First-principles data

triclinic SrMo2O5(SeO3)2 [P-1, no. 2] | r2SCAN and r2SCAN+rVV10 | static dielectric constant ε_0: 11
KNaS [Pnma], electrons | HSE06 with spin–orbit coupling | Seebeck coefficient (1e+18 cm⁻³ doping, 300 K): -340 μV/K | Seebeck coefficient (1e+19 cm⁻³ doping, 300 K): -157 μV/K | Seebeck coefficient (1e+20 cm⁻³ doping, 300 K): -44 μV/K